Computed values

## InGaZnO₄ in a low-density amorphous state at 5.53 g/cm³, O atom (bonded to 3 In and 1 Ga; 2.72 Å from the defect) at an O vacancy (charge +2; the missing O was bonded to 2 Ga and 3 Zn; nearest metals Zn at 2.1 Å, Ga at 2.2 Å, Zn at 2.4 Å, Zn at 2.4 Å and Ga at 2.8 Å)
HSE06 on r2SCAN geometries results
remark: such values missed their lab check; a learned potential made the glass; includes a lasting rearrangement of the glass
oxygen-17 quadrupolar coupling C_Q: -3.10 MHz